Simulation summary

With PET-MAD-S 1.6+D3(BJ) (machine-learned potential), we obtain for Po₆Bi₅AsSe₃ (Cm) a ΔEf of -0.20 eV per atom.

Calculations on Y₂NiAs₂ (P6₃/mmc) with r2SCAN+rVV10 yield a ΔEf of -1.45 eV per atom.

With r²SCAN, we obtain for Hf3ZrNi4Au2 (Amm2) a ΔEf of -0.60 eV per atom.

Calculations on ZrNi6Si6 (P6/mmm) with LAK (remark: doubtful: it includes the strain energy of another functional's geometry) yield a ΔEf of -0.41 eV per atom.

Calculations on Y4SnTe4 (C2/m) with HSE (remark: doubtful: it includes the strain energy of another functional's geometry) yield a ΔEf of -1.53 eV per atom.

With GGA-PBEsol, we obtain for CoCu₄ (R3̄m) a ΔEf of 0.06 eV per atom.

With r²SCAN, we obtain for InAu₂SbBi₂ (R3m) a ΔEf of -0.02 eV per atom.

With MACE-MPA-0 (machine-learned potential), we obtain for TiNbGe (P-62m) a ΔEf of -0.59 eV per atom.

Calculations on Ti₃VIn₂ (Amm2) with GGA-PBEsol yield a ΔEf of -0.10 eV per atom.

With PET-OMAD-S (machine-learned potential), we obtain for PdPt5B4 (C2) a ΔEf of -0.23 eV per atom.

Calculations on La₄IrRh₃Au₂ (Cm) with r2SCAN+SOC (remark: doubtful: it includes the strain energy of another functional's geometry) yield a ΔEf of -0.79 eV per atom.

With OFR2, we obtain for WCuAl (P3112) (remark: doubtful: it includes the strain energy of another functional's geometry) a ΔEf of 0.21 eV per atom.

With WC, we obtain for Co₇NiCu₄ (P3m1) (remark: doubtful: it includes the strain energy of another functional's geometry) a ΔEf of 0.05 eV per atom.

With MS0, we obtain for PbSbO2I (P21/m) (remark: doubtful: it includes the strain energy of another functional's geometry) a ΔEf of -1.16 eV per atom.

With PET-OMat-S (machine-learned potential), we obtain for Ti₂Co₃Ni₄Al₅ (P4mm) a ΔEf of -0.56 eV per atom.

With SCAN+rVV10, we obtain for TiPtCoCu (P21/m) (remark: doubtful: it includes the strain energy of another functional's geometry) a ΔEf of -0.48 eV per atom.